formula	symmetry	case	method	remark	result
AlOF in the amorphous phase	-	reaction Al* + 3 F* + 2 HCl(g) → Al vacancy + AlFCl2(g) + 2 HF(g) at a top Al atom (originally bonded to 4 F and 2 O), in a rebuilt form of the surface, 1.39 nm² cell	ωB97M-V//r²SCAN+rVV10	r2SCAN+rVV10 missed its lab check on which materials etch; one site of one small amorphous model	overall reaction energy per atom removed 5.83 eV
amorphous Al₂O₃ bearing 7.2 OH groups per square nanometer	-	Si atom (bonded to 4 F, and to O of the surface) of intact adsorbed SiF4, coverage 0.90 per nm²	r²SCAN ΔSCF on r²SCAN+rVV10 geometries	not checked against measurements; one small patch, and a learned potential made the glass; the surface is metastable, as it has a lower form; a bond of the surface opens	shift in Si 2p3/2 core ionisation energy relative to silicon attached to 4 F in SiF₄ gas -2.31 eV; Si 2p3/2 initial-state shift vs. Si bound to 4 F in SiF₄(g) -0.80 eV; final-state contribution to the Si 2p3/2 core-level shift relative to Si bonded to 4 F in gas-phase SiF₄ -1.51 eV
low-density amorphous InGaZnO₄ (4.75 g/cm³)	-	O atom (neighbours Ga at 1.85 Å (which has 3 O), Ga at 1.88 Å (4 O), In at 2.16 Å (5 O); 3.07 Å from the defect) at an O vacancy (charge +1; the missing O was bonded to 1 In and 2 Ga; nearest metals Ga at 1.9 Å, In at 2.2 Å, Ga at 2.6 Å, Zn at 3.2 Å and Zn at 3.3 Å)	HSE06 on r²SCAN geometries	a learned potential made the glass; this form is never the stable one in HSE06	l = 0 component of the spin population in the atom's PAW augmentation sphere 0.007 electrons; spin-up minus spin-down p occupancy of the atom's PAW sphere 0.039 electrons
alpha-quartz SiO2	P3221	interstitial H next to interstitial O, charge -1, C1 symmetry	HSE06 at r²SCAN's lattice	-	H-O bond distance at the defect site 0.954 Å; H···A distance (A = nearest acceptor faced by the defect H, here O) 2.124 Å; shortest O–Si bond length at the defect 1.578 Å